DFT results

* CoAu5Al2Bi2 (P3m1): MACE-MPA-0 (machine-learned potential) bulk modulus B$_0$ 67 GPa
* BaAg2C2O6 (P-3): r2SCAN+rVV10 ρ 4.776 g/cm^3, mean nearest-neighbour distance 1.594 angstrom, lattice parameter a 5.570 angstrom, cell parameter along the c axis 6.122 angstrom, avg. NN distance at the Ba site (6 neighbors) 2.642 angstrom